Simulation summary

optB88-vdW gives a (100)-oriented surface of Ni2GeSi (space group Pmn21, orthorhombic) (6.8 Å thick film) (remark: doubtful: it includes the strain energy of another functional's geometry) a surface formation energy of 1.81 J/m^2.
r²SCAN gives the (001) surface of rock-salt AgBr (space group Fm-3m) (5.8 Å film) (remark: doubtful: it includes the strain energy of another functional's geometry) a surface formation energy of 0.19 J/m^2.
LDA+SOC gives a (010)-oriented surface of SnGeTe2 (space group Cm, monoclinic) (8.6 Å thick film) (remark: doubtful: it includes the strain energy of another functional's geometry) a surface formation energy of 0.39 J/m^2.
PET-MAD-S 1.6 (machine-learned potential) gives a (11-20)-oriented surface of WN (space group P63mc, hexagonal) (7.2 Å thick film) a surface formation energy of 1.60 J/m^2.
PW91 gives a (001)-oriented surface of tetragonal WSi2 (space group I4/mmm, tetragonal) (11.7 Å thick film) (remark: doubtful: it includes the strain energy of another functional's geometry) a surface formation energy of 2.44 J/m^2.
GGA-PBEsol gives a (010)-oriented surface of SnGe2Se3 (space group Cm, monoclinic) (6.0 Å thick film) a surface formation energy of 0.41 J/m^2.
WC gives a (11-20)-oriented surface of hcp Ag (space group P63/mmc, hexagonal) (7.3 Å thick film) (remark: doubtful: it includes the strain energy of another functional's geometry) a surface formation energy of 1.10 J/m^2. In experiments on Ag (Fm-3m), the mean surface energy is 1.1 J/m² (at the melting point).
GGA-PBE predicts that a (010)-oriented surface of TaNbO5 (space group Cm, monoclinic) (7.7 Å thick film) (remark: doubtful: it includes the strain energy of another functional's geometry) has a surface formation energy of 0.53 J/m^2.
WC gives the (110) surface of NbTaMo2 (space group Fm-3m) (9.0 Å film) (remark: doubtful: it includes the strain energy of another functional's geometry) a surface formation energy of 2.85 J/m^2.
vdW-DF2 predicts that a (010)-oriented surface of C54 TiGe2 (6.4 Å thick film) (remark: doubtful: it includes the strain energy of another functional's geometry) has a surface formation energy of 0.66 J/m^2.
LDA gives a (0001)-oriented surface of corundum-type In2O3 (space group R-3c, rhombohedral) (4.9 Å thick film) a surface formation energy of 1.52 J/m^2.
PW91 gives a (111)-oriented surface of AuCu3-type LaTl3 (5.5 Å thick film) (remark: doubtful: it includes the strain energy of another functional's geometry) a surface formation energy of 0.58 J/m^2.